Computed values

With DFT (PBEsol), we obtain for an anatase cell of 8 TiO₂ units in which zinc replaces 1 of the titanium atoms and fluorine replaces 2 of the oxygen atoms (minimum-energy configuration among those examined, at zero applied stress) (remark: the same calculation in r2SCAN+rVV10 missed its lab check; these methods wrongly put other TiO2 phases below rutile) an energy relative to rutile of 5.5 meV per formula unit.
With r²SCAN-D4//ωB97X-D3(BJ), we obtain for the gas-phase dissociative ionization e⁻ + Mo(NtBu)2Cl → Mo(NtBu)2⁺ + Cl + 2 e⁻ (remark: not checked against measurements) a 0 K thermochemical limit for the reaction of 10.95 eV.
Calculations on a pair of substitutional titanium (replacing molybdenum) and interstitial hydrogen atoms in Mo (Im-3m, no. 229) (1.83 Å pair in a 108-site cell, 2 host atoms common to both first shells, H–Mo coordination number 3) with DFT (r2SCAN) yield a change in relaxation volume upon pair formation of -0.2 Å^3, a max. displacement of a matrix atom of 0.07 Å, a net Bader charge of titanium of 1.22 e, a shortest Ti-Mo interatomic distance of 2.70 Å, a displacement of Ti from the ideal lattice site of 0.07 Å and a net Bader charge of hydrogen of -0.57 e.
Calculations on polar orthorhombic (Pca21) ZrO2 with In on 3.12% of the cation sites and Nb on 3.12% of the cation sites (stress-free, one quasi-random Zr30InNbO64 cell) with DFT (r2SCAN) (remark: not checked against measurements) yield a lattice constant a of 5.287 Å, a lattice constant b of 5.068 Å and a c-axis lattice parameter of 5.096 Å.
Calculations on the gas-phase reaction Te(NHMe)2 → Te(NHMe) + NHMe with ωB97M(2)//PBE0-D3(BJ) (remark: not checked against measurements) yield a bond strength as the dissociation enthalpy at T = 298 K of 210.1 kJ mol⁻¹.
Calculations on the surface reaction NH_ad → H_ad + N_ad on the Ni termination of δ-Ni₂Si(100) (unit cell with b < a < c) with harmonic transition-state theory on RPBE//rev-vdW-DF2 yield a log10 of the rate constant of the forward reaction in s⁻¹ at 200 °C of -2.3, a log10 of the rate constant of the forward reaction in s⁻¹ at 300 °C of 0.5, a log10 of the rate constant of the forward reaction in s⁻¹ at 400 °C of 2.4 and a log10 of the reverse rate coefficient in s⁻¹ per surface site at 300 °C, for unit coverages of the reacting species of 5.0.
Calculations on a Cl_O center in C-type Sc₂O₃ (chemical potentials referenced to the elemental phases) with r²SCAN with HSE06 band edges (remark: not converged with the cell's size; not checked against measurements) yield a formation energy with the Fermi level at midgap of 3.33 eV and a favored charge state for the Fermi level at the gap center of 1 e.
With ωB97M(2)//PBE0-D3(BJ), we obtain for the gas-phase reaction Ir(Me-amd)(cod) → Ir(cod) + Me-amd (Me-amd: N,N'-dimethylacetamidinato, cod: 1,5-cyclooctadiene) (remark: not checked against measurements) a bond strength as the dissociation enthalpy at T = 298 K of 487.3 kJ mol⁻¹.
Calculations on an O atom (neighbours Ga at 1.80 Å (which has 3 O), Ga at 1.83 Å (4 O), Zn at 2.00 Å (4 O); 2.49 Å from the defect) at an O vacancy (charge +1; the missing O was bonded to 3 Ga; nearest metals Ga at 1.8 Å, Ga at 2.0 Å, Ga at 2.4 Å, Ga at 2.8 Å and Zn at 3.4 Å) in a-InGaZnO₄ model prepared by cooling at 3 K/ps with DFT (r2SCAN) (remark: a learned potential made the glass; this form is never the stable one in HSE06) yield a l = 0 component of the spin population in the atom's PAW augmentation sphere of 0.004 electrons and a p-projected spin density integrated over the atomic PAW sphere of 0.065 electrons.
Calculations on the reaction [C2H3O2]* + Hf(OtBu)4 → OtBu* + [C2H3O2]Hf(OtBu)3 (Hf(OtBu)4 = tetrakis(tert-butoxo)hafnium) at a full inhibitor layer of acetic acid (bound by AcOH + OH* → C2H3O2* + H2O; 3.4 per nm²) on amorphous SiO₂ with 4.1×10¹⁴ OH/cm² (lateral cell area: 1.45 nm²) with r²SCAN+rVV10 (remark: an unconfirmed saddle; one patch of a glass that a learned potential made; the slab has a lower form) yield a q_B(reacting Si, TS) from Bader charge analysis of 3.31 e and a q_B(reacting Hf, TS) from Bader charge analysis of 2.68 e.
Calculations on the gas-phase dissociative electron attachment e⁻ + Mo(NtBu)2Me → Mo(NtBu)Me⁻ + NtBu with PBE0-D3(BJ)//ωB97X-D3(BJ) (remark: not checked against measurements) yield a 0 K thermochemical limit for the reaction of 3.96 eV.
With HSE06 on r²SCAN+rVV10 geometries, we obtain for tetragonal (P42/nmc) Hf0.5Zr0.5O2 with Sc on 12.5% of the cation sites and Nb on 12.5% of the cation sites (stress-free, one quasi-random Hf12Zr12Sc4Nb4O64 cell) (remark: not checked against measurements) a HOMO energy relative to the polar Pca2_1 phase, anion-aligned of -0.19 eV and an anion-aligned conduction band edge, with the polar Pca21 phase's conduction band edge as zero of 0.15 eV.
Calculations on an ordered monolayer of the phosphonic acid C4H11O3P (R-PO(OH)2 → RPO3H* + ½ H2, R = butyl) on (110) face of bare tungsten (4.04 molecules/nm², 2 per cell) with r²SCAN+rVV10 on rev-vdW-DF2 geometries (remark: not checked against measurements) yield a reaction energy per molecule relative to the uncoated surface and gas-phase molecules (negative = favorable) of -3.20 eV and a Φ_bare of 5.02 eV.
With DFT (r2SCAN), we obtain for the As_C-Hᵢ associate in C (Fd-3m, no. 227) (charge 0, C3v symmetry, local vibrational mode: the 2nd highest of 2, 2-fold degenerate) a harmonic wavenumber ν̃ of 1877 cm⁻¹ and a harmonic vibrational wavenumber (fewer displacements, as in the comparison of functionals) of 1883 cm⁻¹.
With DFT (PBEsol), we obtain for a superlattice of alternating rutile TiO₂ and GeO₂ layers in the (100) orientation (1/3 periodicity in cation planes, lattice fixed at its zero-stress parameters, space group P2/m, directions as in ideal rutile, single domain at T = 0 K) (remark: the same calculation in r2SCAN+rVV10 missed its lab check; undoped rutile TiO2 comes out much too soft) a lowest principal static dielectric constant of 20.4, an intermediate principal static relative permittivity of 24.0 and a maximum static dielectric eigenvalue ε_max of 89.0.
Calculations on the reaction Rh(CH2CHCH2)3(g) + 5/2 SiH2Cl2(g) → RhSi(s) + 3 CH3CHCH2(g) + 3/2 SiCl2(g) + 2 HCl(g) with RPBE//rev-vdW-DF2 (remark: this method missed its lab check, putting depositions too far uphill) yield an electronic contribution to the reaction energy of -0.54 eV, a ΔG at 200 °C with each gas at 1 bar of -2.87 eV, a ΔG at 300 °C with each gas at 1 bar of -3.36 eV and a ΔG at 400 °C with each gas at 1 bar of -3.85 eV.